First-principles data

LuYPd₄Al₂ intermetallic (#187) was studied in HSE06, where its density of states within about 0.2 eV of the Fermi level equals 0.469 states/eV per atom. Nb₂MoAl intermetallic (#131) was studied in r2SCAN, where its density of states within about 0.2 eV of the Fermi level equals 1.041 states/eV per atom. YNi2Si2 (I4/mmm) (+1% biaxial strain in the (110) plane) was studied in LDA, where its density of states within about 0.2 eV of the Fermi level equals 0.638 states/eV per atom, its energy relative to the unstrained cell equals 2.386 meV/atom and its mean in-plane stress, positive in tension equals 2.545 GPa. L12 VRh₃ (+2.4% axial strain in the [001] direction) was studied in r2SCAN, where its density of states within about 0.2 eV of the Fermi level equals 0.572 states/eV per atom, its mean Fermi velocity equals 4.992 10⁵ m/s, its energy relative to the unstrained cell equals 7.616 meV/atom and its uniaxial stress, positive in tension equals 7.697 GPa. PdCu₄Sb (palladium copper antimonide) (#216) was studied in LDA, where its density of states within about 0.2 eV of the Fermi level equals 0.381 states/eV per atom. HfIn₂Tl intermetallic (#119) was studied in optB88-vdW, where its density of states within about 0.2 eV of the Fermi level equals 0.415 states/eV per atom and its mean Fermi velocity equals 6.467 10⁵ m/s. Within OFR2, Ni2Cu2Al (I4/mmm) (+2% biaxial strain in the (001) plane, other dimensions held) is found to have a density of states within about 0.2 eV of the Fermi level of 0.460 states/eV per atom. VMoSi₂C₄ (#156) (4 GPa) was studied in HSE06, where its density of states within about 0.2 eV of the Fermi level equals 0.276 states/eV per atom. Nb₃MoRu₂ intermetallic (#123) was studied in HSE12s (remark: doubtful), where its density of states within about 0.2 eV of the Fermi level equals 0.455 states/eV per atom. Within HSE12, SrCaMg₄In₂Sn₂ (#38) is found to have a density of states within about 0.2 eV of the Fermi level of 0.210 states/eV per atom. Within PBEsol+SOC, AlNb₂W₃ intermetallic (#123) is found to have a density of states within about 0.2 eV of the Fermi level of 0.691 states/eV per atom. TaW intermetallic (#11) was studied in LAK, where its density of states within about 0.2 eV of the Fermi level equals 0.802 states/eV per atom and its mean Fermi velocity equals 5.031 10⁵ m/s. Experiment gives unstrained Mn3Ge (hexagonal, P63/mmc) an ordered moment of 2 μB (for Mn, neutron diffraction). Within r2SCAN, hexagonal Mn3Ge (P63/mmc) (-1.5% uniaxial strain along [0001]) is found to have a density of states within about 0.2 eV of the Fermi level of 0.704 states/eV per atom, a spin polarisation near the Fermi level of -23.20 %, a largest spin moment on one atom of 3.536 μB, an energy relative to the unstrained cell of 1.685 meV/atom and a uniaxial stress, positive in tension of -2.652 GPa. Within r2SCAN, Tl₂MoCl₆ (thallium molybdenum chloride) (#225) is found to have a density of states within about 0.2 eV of the Fermi level of 0.628 states/eV per atom, a spin polarisation near the Fermi level of 100 % and a largest spin moment on one atom of 1.748 μB. Within HSE06, MgLi₂SbS₄ (#121) is found to have a density of states within about 0.2 eV of the Fermi level of 0.376 states/eV per atom. Within PBEsol+SOC, MnInNO (#26) (remark: not the ground state) is found to have a density of states within about 0.2 eV of the Fermi level of 0.163 states/eV per atom, a largest spin moment on one atom of 4.222 μB and a largest orbital moment on one atom, in size of 0.006 μB. TaVAl2 (P4/mmm) was studied in LDA, where its density of states within about 0.2 eV of the Fermi level equals 0.565 states/eV per atom and its mean Fermi velocity equals 3.359 10⁵ m/s. Within PBEsol, KAu₂SbSe₄ (#121) is found to have a density of states within about 0.2 eV of the Fermi level of 0.557 states/eV per atom. VWAl intermetallic (#63) was studied in HSE06, where its density of states within about 0.2 eV of the Fermi level equals 0.305 states/eV per atom. Within r2SCAN, LiAgAsCl6 (C2) (remark: doubtful: the average over energy may be far from the value at the Fermi level itself, and can even change the other way) is found to have a density of states within about 0.2 eV of the Fermi level of 0.444 states/eV per atom. NaO2F2 (C2/m) was studied in r2SCAN+rVV10, where its density of states within about 0.2 eV of the Fermi level equals 0.408 states/eV per atom. Zr₂MoAu intermetallic (#225) was studied in BEEF-vdW, where its density of states within about 0.2 eV of the Fermi level equals 0.795 states/eV per atom and its mean Fermi velocity equals 4.168 10⁵ m/s. Within LAK, MgRh₂NiC (magnesium rhodium nickel carbide) (#123) (-1.6% isotropic strain within the (110) plane) is found to have a density of states within about 0.2 eV of the Fermi level of 0.238 states/eV per atom. MgPd2Cd3 (P6/mmm) (on the lattice of MgPd2Zn3) was studied in PBEsol, where its density of states within about 0.2 eV of the Fermi level equals 0.330 states/eV per atom. Within LDA, RuPtZnAl intermetallic (#216) is found to have a density of states within about 0.2 eV of the Fermi level of 0.289 states/eV per atom, a mean Fermi velocity of 7.873 10⁵ m/s, a Drude plasma energy (mean over directions) of 6.021 eV and a resistivity times mean free path, ρλ (mean over directions) of 11.04 10⁻¹⁶ Ω m². Within optB86b-vdW, ordered Ta₀.₅Nb₀.₅W (#44) is found to have a density of states within about 0.2 eV of the Fermi level of 0.652 states/eV per atom and a mean Fermi velocity of 6.044 10⁵ m/s. TaReSi (tantalum rhenium silicide) (#189) was studied in WC, where its density of states within about 0.2 eV of the Fermi level equals 0.666 states/eV per atom. Within PBEsol, Sc₂LaSi₆ (scandium lanthanum silicide) (#191) (remark: doubtful) is found to have a density of states within about 0.2 eV of the Fermi level of 0.502 states/eV per atom. CdCuVO4 (Cm) was studied in LDA, where its density of states within about 0.2 eV of the Fermi level equals 0.397 states/eV per atom and its largest spin moment on one atom equals 0.000 μB. Within PBEsol, Cu₂GeSTe₂ (#44) (-1.5% axial strain in the [001] direction) is found to have a density of states within about 0.2 eV of the Fermi level of 0.263 states/eV per atom, an energy relative to the unstrained cell of 0.527 meV/atom and a uniaxial stress, positive in tension of -0.482 GPa. Ru3Ir (P63/mmc) was studied in LDA, where its density of states within about 0.2 eV of the Fermi level equals 0.827 states/eV per atom. Within r2SCAN+SOC, CdZrZn₂ intermetallic (#123) (in the MgZrZn₂ lattice) is found to have a density of states within about 0.2 eV of the Fermi level of 0.394 states/eV per atom and a mean Fermi velocity of 6.585 10⁵ m/s.